First-principles data

According to r2SCAN meta-GGA, ordered AlAs0.5Sb0.5 (No. 160) (under uniaxial strain of +2% in the [0001] direction) has a mean transverse strain of -0.392 %. At the r2SCAN meta-GGA level, AlGaS5 (No. 82) shows a hole mass (harmonic mean over directions) of 0.907 m_e. At the r2SCAN meta-GGA level, Zn3Cd2In2S8 (No. 22) (under biaxial strain of -2.4% in the (001) plane) (remark: without LO-TO splitting) shows a top optical phonon of 341 cm-1. At the r2SCAN meta-GGA level, YSc2In2N5 (No. 166) (under biaxial strain of -1.5% in the (0001) plane) (remark: without LO-TO splitting) shows a top optical phonon of 639 cm-1. At the MS1 level, Ti2Pt2S6TeSe (No. 8) (remark: doubtful: it includes the strain energy of another functional's geometry) shows an energy of formation of -0.79 eV/atom. According to GAM, Ag4NiAu (P4/mmm) (on the lattice of Rh4NiAu) (remark: without LO-TO splitting) has a top optical phonon of 283 cm-1. At the LDA+U level, LuMn2Si2 (No. 139) shows a net moment of 0.62 μB/atom. According to HSE06+D3(BJ), ZrAuBr6 (P-1) has a computed band gap of 0.00 eV.